Computed values

We ran r2SCAN+U on LiMoO$_{3}$ in No. 9 and found that its shear modulus is 89 GPa and its Young's modulus is 220 GPa.